DFT-PBEsol run on RbLiCdS2 (space group F222) finished: volume = 23.5 Å3/atom
rMS-RPBEl run on MgPtSn (space group F-43m), neutral V_Sn, calculated in a cell of 24 atoms (remark: doubtful) finished: average DOS within approximately ±0.4 eV of the Fermi level = 0.467 states/eV per atom
DFT-HSE06 run on W5MoAl2 (space group P-4m2) finished: average DOS within approximately ±0.4 eV of the Fermi level = 0.329 states/eV per atom
DFT-HSE06 run on Cs2As3 (space group Fmmm) finished: volume = 41.1 Å3/atom
SOGGA run on Ta5MoN6 (space group P31m) finished: average DOS within approximately ±0.4 eV of the Fermi level = 0.329 states/eV per atom
rVV10 run on 2H-NbSe2 (space group P63/mmc), I substituting for Se, 1 in 16 finished: substitution energy = -0.38 eV
DFT-PBEsol run on Ba3SrIr2O8 (space group Amm2) finished: ΔEf = -2.03 eV atom⁻¹
HSEsol run on AuSn3Te4 (space group R3m) finished: average DOS within approximately ±0.4 eV of the Fermi level = 0.332 states/eV per atom
rMS-RPBEl run on SrCaAg (space group I4mm), neutral V_Sr, calculated in a cell of 27 atoms finished: average DOS within approximately ±0.4 eV of the Fermi level = 0.847 states/eV per atom
DFT-PBEsol run on Co8Si (space group I4/mmm), (110) surface, 10.4 Å thick film finished: WF = 4.88 eV
DFT-r2SCAN run on Pt6NiZn2 (space group Fmmm) finished: lowest optical phonon frequency at Γ (imaginary shown as negative) = 86.14 cm^-1
DFT-r2SCAN run on RuCo2Ni2Al5 (space group Cm), Zn_Co (14-fold site), 1 out of 6 (remark: doubtful: it includes the strain energy of another functional's geometry) finished: substitution energy = 1.20 eV
SevenNet-l3i5 (machine-learned potential) run on ZrTi3O8 (space group P-4m2), neutral Ti_i, 48-atom host supercell, chemical potentials taken from the elemental phases finished: ΔEf = -0.46 eV
DFT-HSE06 run on Sr2CdPAs (space group Cmc2_1), (110) surface, 12.6 Å thick film finished: calculated energy gap = 1.13 eV
DFT-r2SCAN run on In5GaP4Sb2 (space group C222), neutral V_In (site 3 of 3), 24-atom host supercell, chemical potentials taken from the elemental phases finished: ΔEf = 3.70 eV
DFT (LDA) run on Sn2SSe3 (space group Cm), sheet, 2 layers (remark: doubtful) finished: valence band maximum below the vacuum level = 6.16 eV
DFT-HSE06 run on MgPb2SSe2 (space group P3m1), (11-20) surface, 4.1 Å thick film finished: E_vac − E_CBM = 2.71 eV
DFT-PBEsol run on Mg4Cu2Zn (space group R-3m), (0001) surface, 14.1 Å thick film finished: average DOS within approximately ±0.2 eV of the Fermi level = 0.383 states/eV per atom
DFT-PBEsol run on Ir4NbSn7 (space group Amm2), middle pair (remark: doubtful) finished: pair interaction energy E_int (negative values indicate attraction) = 0.204 eV
PET-OMat-S (machine-learned potential) run on Rb2ZrBr6 (space group I4/m), Ba_Rb, 1 out of 8 finished: substitution energy = -1.15 eV
r²SCAN+D4 run on BaSrAu4 (space group P6/mmm), neutral Au vacancy, 24-atom cell finished: average DOS within approximately ±0.4 eV of the Fermi level = 0.317 states/eV per atom
DFT (LDA) run on MgScPt (space group Pnma), (001) surface, 12.4 Å film finished: average DOS within approximately ±0.2 eV of the Fermi level = 0.696 states/eV per atom
DFT-r2SCAN run on RbKBi2O4 (space group C2) finished: electron band mass = 0.71 m₀
DFT-PBEsol run on Sc3NiGa3Ge2 (space group P-62m), (10-10) surface, 11.4 Å thick film finished: average DOS within approximately ±0.2 eV of the Fermi level = 0.336 states/eV per atom